Calculated properties

Crystal  Space group  System  Functional  Ionization potential [eV]
strontium osmium oxide (SrOsO3)  C2/m  (0 0 1) face, 16.4-Å-thick slab  r2SCAN  4.23